{"formula": "Co2ClF3", "sg": "R-3m", "xc": "r2SCAN+U+rVV10", "mass density [g cm⁻³]": 3.84, "E_hull (compound itself excluded from the hull) [meV atom⁻¹]": 98}
{"formula": "BiAuO(SO4)", "sg": "P21/c", "xc": "r2SCAN+rVV10", "mass density [g cm⁻³]": 7.37, "E_hull (compound itself excluded from the hull) [meV atom⁻¹]": 129, "crystal binding energy relative to isolated atoms [eV per atom]": 4.10}
{"formula": "Cu2NaO2", "sg": "Pnma", "xc": "r2SCAN", "mass density [g cm⁻³]": 5.11, "E_hull (compound itself excluded from the hull) [meV atom⁻¹]": -31, "crystal binding energy relative to isolated atoms [eV per atom]": 3.91}
{"formula": "MoCu2Te5", "sg": "P-1", "xc": "r2SCAN+rVV10", "mass density [g cm⁻³]": 6.74, "E_hull (compound itself excluded from the hull) [meV atom⁻¹]": 49, "crystal binding energy relative to isolated atoms [eV per atom]": 3.45, "DOS at the Fermi level [per eV per atom]": 0.26}
{"formula": "Co2Ni3In", "sg": "P3m1", "xc": "r2SCAN", "mass density [g cm⁻³]": 8.89, "E_hull (compound itself excluded from the hull) [meV atom⁻¹]": 96, "crystal binding energy relative to isolated atoms [eV per atom]": 4.30, "DOS at the Fermi level [per eV per atom]": 0.68}
{"formula": "NiAs-type MgTe", "sg": "P6_3/mmc", "xc": "r2SCAN", "mass density [g cm⁻³]": 4.79, "crystal binding energy relative to isolated atoms [eV per atom]": 2.99, "experimental value": "MgTe (phase not stated): cohesive energy 132 kcal/mol (four-coordinate structure); MgTe (wurtzite, P63mc): density 3.85 g/cm³"}
{"formula": "Zn2IrSb", "sg": "R-3m", "xc": "r2SCAN+rVV10", "mass density [g cm⁻³]": 10.13, "E_hull (compound itself excluded from the hull) [meV atom⁻¹]": 184, "crystal binding energy relative to isolated atoms [eV per atom]": 3.57, "DOS at the Fermi level [per eV per atom]": 0.22}
{"formula": "Bi3CrAs", "sg": "P4/nmm", "xc": "r2SCAN+rVV10", "mass density [g cm⁻³]": 9.53, "E_hull (compound itself excluded from the hull) [meV atom⁻¹]": 209, "crystal binding energy relative to isolated atoms [eV per atom]": 2.84, "DOS at the Fermi level [per eV per atom]": 0.44}
{"formula": "WRu2O7", "sg": "Pc", "xc": "r2SCAN+rVV10", "mass density [g cm⁻³]": 7.56, "E_hull (compound itself excluded from the hull) [meV atom⁻¹]": 41, "crystal binding energy relative to isolated atoms [eV per atom]": 5.81, "DOS at the Fermi level [per eV per atom]": 0.24}
{"formula": "MoMg2Se3", "sg": "P1", "xc": "r2SCAN+rVV10", "mass density [g cm⁻³]": 5.21, "E_hull (compound itself excluded from the hull) [meV atom⁻¹]": 28, "crystal binding energy relative to isolated atoms [eV per atom]": 4.10}
{"formula": "ZnAg3O2", "sg": "P2_1/m", "xc": "r2SCAN", "mass density [g cm⁻³]": 7.93, "E_hull (compound itself excluded from the hull) [meV atom⁻¹]": 126, "crystal binding energy relative to isolated atoms [eV per atom]": 3.13, "DOS at the Fermi level [per eV per atom]": 0.11}
{"formula": "TaVSbTe6", "sg": "P3", "xc": "r2SCAN+rVV10", "mass density [g cm⁻³]": 7.12, "E_hull (compound itself excluded from the hull) [meV atom⁻¹]": 62, "crystal binding energy relative to isolated atoms [eV per atom]": 3.76, "DOS at the Fermi level [per eV per atom]": 0.44}
{"formula": "MgZrTe3", "sg": "Pnma", "xc": "r2SCAN+rVV10", "mass density [g cm⁻³]": 4.96, "crystal binding energy relative to isolated atoms [eV per atom]": 4.01}
{"formula": "GeSe3S", "sg": "P1", "xc": "r2SCAN+rVV10", "mass density [g cm⁻³]": 4.17, "E_hull (compound itself excluded from the hull) [meV atom⁻¹]": 58, "crystal binding energy relative to isolated atoms [eV per atom]": 3.20}
{"formula": "Pd3Ge2O5", "sg": "P2/c", "xc": "r2SCAN", "mass density [g cm⁻³]": 8.12, "E_hull (compound itself excluded from the hull) [meV atom⁻¹]": 81, "crystal binding energy relative to isolated atoms [eV per atom]": 4.55, "DOS at the Fermi level [per eV per atom]": 0.33}
{"formula": "Hf3PbO8", "sg": "P-42m", "xc": "r2SCAN", "mass density [g cm⁻³]": 10.45, "E_hull (compound itself excluded from the hull) [meV atom⁻¹]": 65, "crystal binding energy relative to isolated atoms [eV per atom]": 6.75}
{"formula": "TaYSrBaO6", "sg": "Pc", "xc": "r2SCAN", "mass density [g cm⁻³]": 6.72, "E_hull (compound itself excluded from the hull) [meV atom⁻¹]": 12, "crystal binding energy relative to isolated atoms [eV per atom]": 6.76}
{"formula": "Cu5RuO4", "sg": "Pmmm", "xc": "r2SCAN", "mass density [g cm⁻³]": 5.01, "E_hull (compound itself excluded from the hull) [meV atom⁻¹]": 247, "crystal binding energy relative to isolated atoms [eV per atom]": 4.13, "DOS at the Fermi level [per eV per atom]": 0.20}
{"formula": "V2Mn2O7", "sg": "Fdd2", "xc": "r2SCAN+U", "mass density [g cm⁻³]": 3.71, "E_hull (compound itself excluded from the hull) [meV atom⁻¹]": 22, "experimental value": "V2Mn2O7 (thortveitite type, C2/m): density 3.79 g/cm³ (pycnometry)"}
{"formula": "AgSi3As5", "sg": "P2/c", "xc": "r2SCAN+rVV10", "mass density [g cm⁻³]": 4.83, "E_hull (compound itself excluded from the hull) [meV atom⁻¹]": 93, "crystal binding energy relative to isolated atoms [eV per atom]": 3.66, "DOS at the Fermi level [per eV per atom]": 0.20}
{"formula": "SnZn2Sb2", "sg": "C2/m", "xc": "r2SCAN+rVV10", "mass density [g cm⁻³]": 5.90, "crystal binding energy relative to isolated atoms [eV per atom]": 2.53, "DOS at the Fermi level [per eV per atom]": 0.006}
{"formula": "BeBaO2", "sg": "Cmce", "xc": "r2SCAN", "mass density [g cm⁻³]": 5.69, "E_hull (compound itself excluded from the hull) [meV atom⁻¹]": -8, "crystal binding energy relative to isolated atoms [eV per atom]": 5.80}
{"formula": "Fe3ErN4", "sg": "I-42m", "xc": "r2SCAN", "mass density [g cm⁻³]": 7.65, "E_hull (compound itself excluded from the hull) [meV atom⁻¹]": 115, "DOS at the Fermi level [per eV per atom]": 0.28}
{"formula": "HfGaScO5", "sg": "Pnma", "xc": "r2SCAN+rVV10", "mass density [g cm⁻³]": 6.96, "E_hull (compound itself excluded from the hull) [meV atom⁻¹]": 58, "crystal binding energy relative to isolated atoms [eV per atom]": 6.81}
{"formula": "PdCoSr2O4", "sg": "P4/mmm", "xc": "r2SCAN+U", "mass density [g cm⁻³]": 4.85, "E_hull (compound itself excluded from the hull) [meV atom⁻¹]": 311, "DOS at the Fermi level [per eV per atom]": 0.23}
{"formula": "MgSnO", "sg": "I4/mmm", "xc": "r2SCAN+rVV10", "mass density [g cm⁻³]": 5.34, "E_hull (compound itself excluded from the hull) [meV atom⁻¹]": 270, "crystal binding energy relative to isolated atoms [eV per atom]": 4.46, "DOS at the Fermi level [per eV per atom]": 0.21}
{"formula": "Al2Mn5Si3", "sg": "C2/m", "xc": "r2SCAN", "mass density [g cm⁻³]": 5.44, "E_hull (compound itself excluded from the hull) [meV atom⁻¹]": 63, "crystal binding energy relative to isolated atoms [eV per atom]": 4.02, "DOS at the Fermi level [per eV per atom]": 0.54}
{"formula": "MoNbBaKO6", "sg": "P-43m", "xc": "r2SCAN", "mass density [g cm⁻³]": 5.88, "E_hull (compound itself excluded from the hull) [meV atom⁻¹]": -1, "crystal binding energy relative to isolated atoms [eV per atom]": 5.92, "DOS at the Fermi level [per eV per atom]": 0.06}
{"formula": "GaTlRb2O4", "sg": "I-4", "xc": "r2SCAN", "mass density [g cm⁻³]": 5.83, "E_hull (compound itself excluded from the hull) [meV atom⁻¹]": 31, "crystal binding energy relative to isolated atoms [eV per atom]": 3.76}
{"formula": "Cr3TiEuAs5", "sg": "P6_3mc", "xc": "r2SCAN", "mass density [g cm⁻³]": 6.49, "E_hull (compound itself excluded from the hull) [meV atom⁻¹]": 13, "crystal binding energy relative to isolated atoms [eV per atom]": 3.89, "DOS at the Fermi level [per eV per atom]": 0.25}
{"formula": "WIn2N4", "sg": "Cmcm", "xc": "r2SCAN", "mass density [g cm⁻³]": 8.10, "E_hull (compound itself excluded from the hull) [meV atom⁻¹]": 103, "crystal binding energy relative to isolated atoms [eV per atom]": 4.72}
{"formula": "Ti3NbGe2", "sg": "Pmm2", "xc": "r2SCAN", "mass density [g cm⁻³]": 6.46, "E_hull (compound itself excluded from the hull) [meV atom⁻¹]": -4, "DOS at the Fermi level [per eV per atom]": 0.32}